We ran r2SCAN+rVV10 on the etch step Cl2(g) → Cl (on a further Si and a further Si) + Cl (on a further Si), with the surface's Si-Si parted (the first reaction of Cl2 near the Si-Si back bond of (*Si)SiCl3; once the site has reacted with 2 HCl) on Si(100)(2×1)-H, one H atop each dimer atom (1.18 nm² cell) and found that its zero-point energy contribution to the activation energy from the adsorbed state is 0.00 eV, its zero-point energy correction to the transition-state energy, relative to the separated reactants is 0.01 eV, its zero-point energy change upon adsorption prior to reaction is 0.01 eV and its reaction ZPE change, ΔZPE_rxn (product minus separated reactants) is 0.04 eV.

We ran r2SCAN+rVV10 on the reaction O-H* + Hf(MeCp)2Me(OMe) → O-Hf(MeCp)2Me* + MeOH (first ligand exchange) on α-cristobalite SiO2(101) with 4.9 Q3 silanols (single Si-OH) per nm² (1.63 nm² cell) and found that its ZPE contribution to the surface reaction barrier Ea, referenced to the adsorbed reactant is -0.08 eV, its zero-point energy correction to the transition-state energy relative to the separated reactants is -0.07 eV, its ZPE shift of the initial-state adsorption energy (before reaction) is 0.01 eV and its zero-point energy correction to the reaction energy from the separated reactants to the separated products is -0.02 eV.

When the reaction NH3(g) → NH2* + H* (dissociative adsorption) at the two atoms of one dimer (bare Ge and bare Ge) on clean Si(001)-2×1 (2.36 nm² cell) is calculated with r2SCAN+rVV10 (remark: the adsorbed state is at another site), the ZPE contribution to the surface reaction barrier Ea, referenced to the adsorbed reactant is -0.21 eV and the ZPE shift of the initial-state adsorption energy (before reaction) is 0.14 eV.